Crystal  Symmetry  System  Theory  Remark  Result
hydroxylated monoclinic HfO2(-111), with 2.3 terminal OH and 2.3 bridging OH per nm²  -  reaction O-H* + O-Ti(OiPr)3* → (O)2Ti(OiPr)2* + iPrOH (later ligand exchange; following O-H* + Ti(OiPr)4 → O-Ti(OiPr)3* + iPrOH; the grafted Ti is bonded to two O of the surface), 1.31 nm² cell  transition-state theory on RPBE//r²SCAN+rVV10  r2SCAN+rVV10 missed its lab check on barriers; a higher saddle may lie on the way; a lower path may exist  log10 of the rate constant of crossing the barrier in s⁻¹ (100 °C) -11.1; log10 of the rate constant of crossing the barrier in s⁻¹ (200 °C) -6.1; log10 of the rate constant of crossing the barrier in s⁻¹ (300 °C) -2.9; log10 of the rate constant of crossing the barrier in s⁻¹ (400 °C) -0.6
amorphous La2Si2O7  -  reaction La-O + CH3OH → La-OCH3 + H-O of one molecule with one La-O bond, at the bond with the lowest transition state found  rev-vdW-DF2 on r²SCAN+rVV10 geometries  barely checked against measurements; a learned potential made the glass; probably about 0.2 eV too low, to judge by coupled cluster on molecules; the search is unsure in glasses with a metal; the molecule may have easier ways to react  activation barrier (from the molecule's lowest state beside the bond) 0.40 eV
AlCTa2  P63/mmc  zinc dopant on an aluminum site (Zn_Al)  DFT-r2SCAN  not checked against measurements  solution energy (against bulk Zn and bulk Al) 0.50 eV
m-phase HfO2(001) on an amorphous SiO2 layer  -  Si atom (bonded to 3 O at 1.60 to 1.63 Å and 1 Si at 2.37 Å; 1.3 Å from the defect's centre; 4.0 Å into the amorphous SiO2 from the interface) at an O vacancy (charge 0; 4.6 Å into the amorphous SiO2 from the interface) in a stack  r²SCAN ΔSCF on HSE06 geometries  atoms' shifts narrowly missed their lab check; one small model of the interface; the frozen core made Si's shifts 12% too large in test molecules  core-level Si 2p binding-energy shift (relative to the same atom without the defect) -0.79 eV